First-principles data

4H-silicon carbide, Bi_C center, 4H polytype, hexagonal (h) C site, charge +1, no free-carrier scattering, 1e20 defects/cm³ by PBEsol (partly with r²SCAN force constants) + T-matrix and Boltzmann transport (remark: the same calculation in r2SCAN missed its lab check on dopants that give free carriers; from a small supercell, whose images affect the defect strongly) -> mean phonon-defect scattering rate from the mass change alone (2 THz) 7.5 ns⁻¹, mean phonon-defect scattering rate from the mass change alone (3 THz) 140 ns⁻¹, mean phonon-defect scattering rate from the mass change alone (4 THz) 790 ns⁻¹, mean phonon-defect scattering rate from the mass change alone (6 THz) 95 ns⁻¹, mean phonon-defect scattering rate from the mass change alone (8 THz) 59 ns⁻¹, mean phonon-defect scattering rate from the mass change alone (12 THz) 89 ns⁻¹